Relaxed structures from a DFT study of C on P's site at the P core of the 30° Shockley partial in GaP (F-43m)

They can include metastable forms and reference structures, such as a clean host or a free molecule. Learned potentials proposed many of the starting structures, and made any amorphous part.

The defect in the dipole's cell (CGa288P287, charge +1), relaxed in r2SCAN:
576
Lattice="20.6184 -18.908 0.9328 19.5518 18.908 -0.8187 0 0 15.4207" pbc="T T T"
P 12.016 9.035 -0.338
Ga 27.619 9.838 -0.28
P 16.526 5.888 -0.173
Ga 25.428 6.688 -0.184
P 18.735 9.03 -0.158
P 25.408 9.038 -0.198
Ga 14.257 9.816 -0.227
Ga 20.962 9.815 -0.151
P 14.283 12.189 -0.21
Ga 23.19 12.962 -0.15
P 21.062 2.74 -0.056
Ga 16.581 3.53 -0.107
Ga 23.271 3.534 -0.074
P 23.218 5.89 -0.137
Ga 18.755 6.67 -0.14
P 20.968 12.173 -0.124
Ga 16.528 12.967 -0.137
P 16.589 15.332 -0.063
P 23.207 15.316 -0.08
Ga 14.589 0.386 0.041
Ga 18.837 16.132 -0.035
P 12.445 -0.46 0.128
Ga 21.174 0.383 0.056
Ga 12.485 -2.81 0.288
Ga 25.812 -2.764 0.258
P 28.164 -6.687 0.402
Ga 10.306 -6.024 0.433
P 10.335 -3.718 0.426
P 30.425 -3.474 0.423
Ga 30.404 -5.869 0.497
P 8.071 -6.734 0.566
Ga 5.858 -2.786 0.677
Ga 32.695 -2.711 0.812
P 5.935 -0.421 0.754
Ga 3.795 0.415 0.89
P 39.631 -0.406 1.032
Ga 37.429 0.402 1.087
P 4.076 2.763 1.146
P 32.847 -0.35 1.181
Ga 6.362 3.5 1.207
P 9.219 -0.601 1.335
P 6.394 5.875 1.318
Ga 33.163 3.628 1.435
P 33.201 5.969 1.471
Ga 8.641 6.646 1.506
P 10.985 2.687 1.624
P 30.952 2.897 1.621
Ga 28.744 6.756 1.627
P 28.74 9.093 1.634
Ga 10.894 9.84 1.565
Ga 13.202 3.517 1.738
P 13.16 5.883 1.663
P 26.552 5.913 1.736
Ga 15.395 6.669 1.74
P 15.384 9.035 1.713
Ga 24.296 9.822 1.739
P 17.715 2.742 1.846
Ga 26.591 3.558 1.809
P 19.879 5.886 1.797
Ga 22.099 6.674 1.791
P 22.077 9.031 1.774
Ga 17.619 9.817 1.766
P 17.637 12.181 1.792
P 24.296 12.175 1.761
Ga 19.87 12.969 1.813
P 28.881 -0.397 1.937
P 24.394 2.748 1.859
Ga 19.936 3.527 1.86
P 19.919 15.331 1.887
Ga 22.151 16.13 1.872
P 15.631 -0.402 2.028
P 22.307 -0.409 1.996
Ga 11.259 0.343 1.96
Ga 17.844 0.387 1.997
Ga 24.506 0.39 1.979
P 18.014 -16.14 2.104
Ga 20.246 -15.345 2.076
P 20.228 -3.546 2.116
Ga 15.771 -2.757 2.137
Ga 22.448 -2.767 2.124
P 20.3 -12.985 2.158
Ga 15.87 -12.169 2.216
Ga 22.536 -12.205 2.172
P 15.867 -9.818 2.241
P 22.551 -9.841 2.204
Ga 18.091 -9.04 2.202
P 18.065 -6.684 2.189
P 24.776 -6.701 2.229
Ga 20.288 -5.905 2.177
P 13.572 -3.562 2.228
P 26.967 -3.547 2.219
Ga 30.932 0.636 2.234
Ga 24.789 -9.067 2.251
Ga 13.609 -5.913 2.264
Ga 27.01 -5.914 2.302
Ga 9.19 -2.824 2.255
Ga 29.194 -2.727 2.267
P 29.279 -9.877 2.4
Ga 11.413 -9.045 2.367
P 11.395 -6.7 2.386
P 31.534 -6.681 2.453
Ga 6.96 -5.945 2.505
P 6.983 -3.6 2.547
Ga 7.274 0.351 2.536
Ga 33.785 -5.923 2.642
P 33.841 -3.553 2.715
Ga 36.109 -2.78 2.807
P 2.753 -0.41 2.828
Ga 0.556 0.4 2.886
P 36.335 -0.417 2.998
Ga 34.151 0.379 3.076
P 7.515 2.676 3.131
P 34.253 2.765 3.306
Ga 32.095 6.746 3.418
Ga 9.783 3.427 3.477
P 9.776 5.823 3.464
P 29.858 6.031 3.543
P 12.016 9.032 3.517
Ga 29.877 3.713 3.558
Ga 12.011 6.649 3.565
Ga 14.257 9.815 3.629
Ga 27.626 9.852 3.579
P 14.281 12.186 3.646
P 14.344 2.737 3.708
P 27.726 2.764 3.717
P 16.524 5.885 3.685
P 23.223 5.893 3.719
Ga 18.754 6.67 3.717
Ga 25.435 6.694 3.668
P 18.737 9.032 3.698
P 25.413 9.047 3.657
Ga 20.965 9.82 3.705
P 20.979 12.182 3.731
Ga 16.524 12.964 3.722
Ga 23.206 12.975 3.705
P 21.068 2.743 3.8
Ga 16.578 3.523 3.755
Ga 23.276 3.536 3.779
P 16.581 15.328 3.8
P 23.261 15.337 3.771
Ga 18.824 16.127 3.827
P 18.994 -0.403 3.923
P 25.607 -0.408 3.934
Ga 14.445 0.384 3.925
Ga 21.199 0.386 3.915
Ga 27.795 0.386 3.876
P 21.344 -16.141 3.995
Ga 23.59 -15.351 4.01
Ga 16.915 -15.336 4.048
Ga 19.109 -2.76 4.036
P 12.196 -0.419 4.024
P 16.966 -12.976 4.124
P 23.648 -12.989 4.102
Ga 19.194 -12.191 4.094
P 19.201 -9.831 4.126
Ga 21.431 -9.052 4.128
P 21.41 -6.691 4.114
Ga 16.951 -5.901 4.119
Ga 23.641 -5.916 4.141
P 23.584 -3.555 4.074
P 16.899 -3.546 4.062
Ga 12.427 -2.767 4.135
Ga 25.808 -2.763 4.111
Ga 25.895 -12.221 4.165
P 25.919 -9.848 4.19
Ga 14.76 -9.039 4.182
P 14.736 -6.691 4.176
P 12.543 -9.825 4.261
Ga 28.161 -9.062 4.3
P 28.171 -6.678 4.252
Ga 10.251 -5.869 4.301
Ga 30.41 -5.851 4.341
P 10.2 -3.48 4.298
P 30.441 -3.453 4.252
P 8.058 -6.709 4.423
Ga 5.947 -2.786 4.521
Ga 32.734 -2.745 4.644
P 6.219 -0.423 4.586
Ga 3.966 0.385 4.724
Ga 31.016 0.633 4.735
P 39.601 -0.411 4.903
P 33.069 -0.412 5.019
Ga 37.414 0.404 4.958
P 4.099 2.749 4.992
Ga 6.363 3.51 5.049
P 6.4 5.882 5.162
Ga 33.196 3.636 5.253
P 33.212 5.977 5.322
P 31.001 2.881 5.425
Ga 8.648 6.645 5.353
Ga 10.894 9.844 5.417
P 10.942 2.667 5.512
P 13.148 5.868 5.523
Ga 28.746 6.756 5.488
P 28.74 9.092 5.495
Ga 13.188 3.497 5.605
Ga 26.596 3.557 5.625
P 26.553 5.913 5.589
Ga 15.387 6.661 5.597
Ga 22.1 6.673 5.644
P 15.38 9.029 5.569
P 22.075 9.029 5.63
Ga 17.617 9.813 5.622
Ga 24.293 9.815 5.594
P 17.637 12.178 5.648
P 24.288 12.167 5.624
P 17.721 2.744 5.701
P 24.398 2.748 5.715
Ga 19.94 3.529 5.714
P 19.88 5.887 5.652
Ga 19.871 12.968 5.666
P 19.926 15.331 5.736
Ga 22.158 16.135 5.714
P 15.654 -0.404 5.832
P 29.084 -0.34 5.775
Ga 17.86 0.388 5.822
Ga 24.512 0.391 5.849
Ga 20.243 -15.341 5.931
P 22.309 -0.406 5.87
P 18.011 -16.138 5.956
P 20.3 -12.981 6.012
Ga 22.535 -12.195 6.027
Ga 20.289 -5.903 6.037
P 13.566 -3.56 6.044
P 20.23 -3.544 5.98
Ga 15.77 -2.76 5.976
Ga 22.452 -2.765 5.984
Ga 11.172 0.357 6.047
Ga 15.879 -12.164 6.067
P 15.871 -9.813 6.102
P 22.554 -9.833 6.058
Ga 24.794 -9.059 6.106
Ga 18.094 -9.036 6.06
P 18.065 -6.68 6.051
P 24.787 -6.69 6.082
Ga 13.611 -5.913 6.102
P 26.996 -3.527 6.064
Ga 29.228 -2.69 6.097
Ga 11.415 -9.052 6.186
P 11.398 -6.709 6.181
Ga 27.024 -5.899 6.151
P 29.282 -9.877 6.251
P 31.532 -6.677 6.303
Ga 6.951 -5.966 6.378
P 6.95 -3.623 6.449
Ga 9.16 -2.884 6.368
Ga 33.786 -5.933 6.502
P 33.843 -3.563 6.577
P 2.772 -0.403 6.633
Ga 36.106 -2.778 6.672
Ga 0.569 0.401 6.71
Ga 7.085 0.397 6.66
P 36.323 -0.411 6.887
Ga 34.151 0.438 6.929
P 7.465 2.726 7.01
P 9.156 -0.599 7.058
P 34.264 2.795 7.153
Ga 29.88 3.641 7.35
P 9.766 5.835 7.323
Ga 32.095 6.764 7.263
Ga 9.759 3.447 7.36
P 29.878 5.981 7.388
Ga 12.007 6.652 7.423
P 12.014 9.035 7.371
Ga 27.619 9.834 7.439
P 16.528 5.893 7.54
Ga 25.43 6.684 7.52
P 25.408 9.035 7.513
Ga 14.258 9.813 7.487
P 14.285 12.185 7.506
P 14.366 2.736 7.565
P 27.717 2.787 7.564
Ga 16.586 3.535 7.609
Ga 23.273 3.534 7.631
P 23.218 5.89 7.575
Ga 18.756 6.673 7.572
P 18.736 9.032 7.554
Ga 20.962 9.816 7.561
P 20.968 12.175 7.589
Ga 16.529 12.965 7.579
Ga 23.19 12.961 7.564
P 23.214 15.318 7.631
Ga 27.891 0.439 7.661
P 21.063 2.741 7.657
P 16.592 15.332 7.658
Ga 18.842 16.131 7.685
P 21.347 -16.142 7.844
P 18.956 -0.399 7.789
P 25.694 -0.397 7.773
Ga 14.615 0.389 7.774
Ga 21.174 0.384 7.776
Ga 23.593 -15.353 7.857
Ga 16.936 -15.329 7.905
P 23.65 -12.99 7.949
P 16.877 -3.537 7.921
P 23.605 -3.545 7.927
Ga 19.094 -2.755 7.892
P 12.461 -0.442 7.867
P 16.974 -12.971 7.979
Ga 19.201 -12.188 7.95
Ga 25.897 -12.225 8.018
P 25.919 -9.851 8.044
P 19.209 -9.828 7.981
Ga 14.749 -9.029 8.036
Ga 21.438 -9.048 7.985
P 14.717 -6.677 8.035
P 21.421 -6.687 7.969
Ga 16.938 -5.894 7.976
Ga 23.653 -5.91 7.995
Ga 12.489 -2.806 7.994
Ga 25.834 -2.758 7.956
P 12.522 -9.794 8.12
P 28.168 -6.684 8.106
P 30.423 -3.468 8.105
Ga 28.161 -9.07 8.154
Ga 10.315 -6.046 8.162
Ga 30.406 -5.869 8.197
P 10.341 -3.737 8.169
P 8.07 -6.737 8.281
Ga 5.87 -2.792 8.394
Ga 32.697 -2.782 8.489
P 5.913 -0.417 8.518
Ga 3.767 0.414 8.629
P 32.964 -0.405 8.806
P 39.647 -0.407 8.768
Ga 37.445 0.402 8.819
P 4.064 2.764 8.859
Ga 6.337 3.526 8.931
P 6.387 5.891 9.032
Ga 33.222 3.649 9.103
Ga 30.982 0.642 9.219
P 33.21 5.982 9.168
Ga 8.642 6.64 9.22
P 9.211 -0.606 9.317
P 30.994 2.924 9.302
Ga 28.757 6.735 9.333
Ga 10.892 9.836 9.276
P 10.977 2.681 9.352
P 13.156 5.882 9.375
P 26.556 5.916 9.444
P 15.382 9.034 9.428
P 28.745 9.078 9.351
Ga 24.295 9.819 9.449
Ga 13.199 3.516 9.453
Ga 26.59 3.564 9.486
P 19.877 5.886 9.509
Ga 15.391 6.668 9.453
Ga 22.097 6.674 9.5
P 22.075 9.031 9.485
Ga 17.618 9.816 9.479
P 17.637 12.18 9.508
P 24.294 12.171 9.474
Ga 19.871 12.968 9.528
P 17.712 2.743 9.562
P 24.4 2.748 9.565
Ga 19.933 3.528 9.571
P 19.925 15.33 9.603
Ga 22.159 16.13 9.591
P 22.335 -0.404 9.704
P 28.993 -0.387 9.692
Ga 11.301 0.354 9.743
Ga 17.836 0.387 9.718
Ga 24.545 0.393 9.679
P 18.021 -16.138 9.816
Ga 20.255 -15.344 9.791
P 20.236 -3.542 9.825
Ga 22.459 -2.763 9.832
P 15.621 -0.398 9.768
P 20.305 -12.983 9.869
Ga 15.884 -12.162 9.918
Ga 22.542 -12.204 9.885
P 15.871 -9.813 9.949
P 22.556 -9.839 9.915
Ga 18.096 -9.036 9.91
P 18.068 -6.68 9.898
P 24.786 -6.695 9.939
Ga 20.293 -5.901 9.886
P 13.559 -3.551 9.946
P 26.991 -3.535 9.926
Ga 15.763 -2.754 9.852
Ga 24.795 -9.065 9.964
Ga 13.602 -5.905 9.978
Ga 27.022 -5.91 10.009
Ga 9.2 -2.884 10.037
Ga 29.235 -2.756 9.981
P 29.278 -9.881 10.11
Ga 11.412 -9.042 10.086
P 11.389 -6.694 10.126
P 31.529 -6.684 10.161
Ga 6.958 -5.954 10.221
P 6.979 -3.61 10.268
Ga 7.22 0.369 10.338
Ga 33.781 -5.932 10.356
P 33.828 -3.555 10.429
Ga 36.095 -2.782 10.52
P 2.762 -0.411 10.578
Ga 0.561 0.399 10.623
P 36.271 -0.407 10.715
Ga 34.099 0.457 10.775
P 7.498 2.692 10.842
P 34.252 2.807 11.016
Ga 32.106 6.735 11.124
Ga 9.776 3.412 11.221
P 9.771 5.813 11.179
P 12.012 9.027 11.229
Ga 29.847 3.654 11.259
P 29.877 5.982 11.25
Ga 12.005 6.641 11.281
Ga 14.252 9.813 11.343
Ga 27.629 9.855 11.29
P 14.33 2.729 11.424
P 27.696 2.784 11.43
P 16.518 5.88 11.397
P 23.224 5.895 11.426
Ga 18.749 6.667 11.429
Ga 25.434 6.697 11.376
P 18.737 9.029 11.409
P 25.416 9.05 11.367
Ga 20.965 9.819 11.417
P 14.275 12.189 11.363
P 20.983 12.181 11.444
Ga 16.519 12.965 11.434
Ga 23.21 12.975 11.42
P 21.068 2.743 11.506
Ga 16.565 3.518 11.469
Ga 23.275 3.539 11.484
P 16.572 15.332 11.512
P 23.271 15.336 11.485
Ga 18.818 16.127 11.538
P 18.999 -0.404 11.629
P 25.657 -0.407 11.64
Ga 21.202 0.387 11.614
Ga 27.834 0.444 11.592
P 21.345 -16.142 11.714
Ga 23.592 -15.354 11.734
Ga 19.108 -2.761 11.743
Ga 14.403 0.376 11.671
Ga 16.936 -15.327 11.76
P 16.968 -12.97 11.834
P 23.648 -12.992 11.817
Ga 19.198 -12.188 11.804
P 19.204 -9.828 11.836
Ga 21.435 -9.05 11.838
P 21.415 -6.688 11.823
Ga 16.95 -5.903 11.827
P 16.897 -3.548 11.771
P 23.597 -3.549 11.783
Ga 25.827 -2.769 11.821
P 12.144 -0.401 11.835
Ga 25.896 -12.227 11.892
P 25.918 -9.853 11.906
Ga 14.76 -9.041 11.89
P 14.734 -6.692 11.884
Ga 23.648 -5.914 11.851
Ga 12.405 -2.744 11.853
P 12.543 -9.836 11.972
Ga 28.158 -9.07 12.012
P 28.165 -6.685 11.965
Ga 10.242 -5.831 12.047
P 30.424 -3.481 11.981
P 8.061 -6.704 12.139
Ga 30.406 -5.881 12.06
P 10.18 -3.437 12.099
Ga 5.96 -2.786 12.251
Ga 32.696 -2.774 12.356
P 6.265 -0.435 12.369
Ga 4.007 0.38 12.474
P 39.563 -0.409 12.617
P 32.941 -0.396 12.679
Ga 37.367 0.408 12.678
P 4.109 2.746 12.711
Ga 6.379 3.482 12.797
P 6.404 5.863 12.885
Ga 33.212 3.645 12.986
P 33.206 5.979 13.041
Ga 8.646 6.644 13.066
Ga 10.893 9.838 13.131
Ga 30.961 0.643 13.163
P 10.892 2.582 13.241
P 30.983 2.926 13.184
P 13.13 5.836 13.235
Ga 28.75 6.74 13.196
P 28.743 9.079 13.197
Ga 13.139 3.447 13.318
P 26.549 5.918 13.299
Ga 15.371 6.644 13.307
P 15.373 9.017 13.279
P 22.081 9.035 13.339
Ga 17.611 9.806 13.331
Ga 24.301 9.829 13.305
P 24.306 12.184 13.335
P 17.721 2.743 13.409
P 24.387 2.747 13.42
Ga 19.94 3.53 13.422
Ga 26.574 3.569 13.362
P 19.882 5.888 13.361
Ga 22.102 6.677 13.354
P 17.634 12.173 13.356
Ga 19.869 12.965 13.375
P 19.924 15.328 13.442
Ga 22.157 16.131 13.423
P 15.659 -0.409 13.541
Ga 17.86 0.387 13.528
Ga 24.504 0.391 13.544
Ga 20.24 -15.342 13.648
P 22.306 -0.409 13.562
P 28.968 -0.395 13.564
P 18.002 -16.137 13.676
P 20.296 -12.982 13.725
Ga 22.532 -12.198 13.741
Ga 20.289 -5.905 13.745
P 20.23 -3.546 13.685
Ga 15.765 -2.765 13.685
Ga 22.45 -2.767 13.69
Ga 15.88 -12.165 13.781
P 15.869 -9.816 13.812
P 22.551 -9.835 13.77
Ga 24.791 -9.064 13.82
Ga 18.093 -9.038 13.77
P 18.065 -6.683 13.759
P 24.782 -6.695 13.796
Ga 13.611 -5.91 13.811
P 13.563 -3.561 13.752
P 26.983 -3.539 13.788
Ga 11.415 -9.059 13.897
P 11.402 -6.716 13.893
Ga 27.018 -5.913 13.87
Ga 29.227 -2.762 13.855
Ga 10.854 0.221 13.917
P 29.279 -9.878 13.962
P 31.529 -6.683 14.022
Ga 6.972 -5.923 14.091
Ga 33.776 -5.918 14.216
P 6.992 -3.578 14.175
Ga 9.145 -2.587 14.186
P 33.817 -3.54 14.301
P 2.763 -0.406 14.34
Ga 36.086 -2.774 14.381
Ga 7.388 0.255 14.419
Ga 0.562 0.402 14.41
P 36.236 -0.402 14.59
Ga 34.043 0.444 14.715
P 7.505 2.661 14.731
C 9.154 -0.627 14.838
P 34.239 2.799 14.893
P 9.77 5.847 15.034
Ga 32.088 6.755 14.992
Ga 9.752 3.467 15.06
P 29.865 5.986 15.107
Ga 12.009 6.653 15.131
Ga 29.846 3.65 15.156
P 14.359 2.731 15.269
P 27.687 2.781 15.282
Ga 27.794 0.434 15.448
P 18.96 -0.402 15.49
P 25.62 -0.407 15.481
P 21.348 -16.142 15.555
Ga 23.597 -15.356 15.57
Ga 16.919 -15.332 15.624
P 23.588 -3.553 15.637
P 16.88 -3.542 15.627
Ga 19.095 -2.758 15.599
P 16.964 -12.974 15.695
P 23.649 -12.993 15.661
Ga 19.193 -12.191 15.663
Ga 25.9 -12.232 15.732
P 19.203 -9.832 15.692
Ga 21.432 -9.053 15.695
Ga 14.749 -9.034 15.748
P 14.72 -6.682 15.741
P 21.413 -6.692 15.679
Ga 16.94 -5.899 15.685
Ga 23.643 -5.916 15.707
P 25.918 -9.857 15.757
P 12.523 -9.805 15.829
Ga 28.159 -9.071 15.866
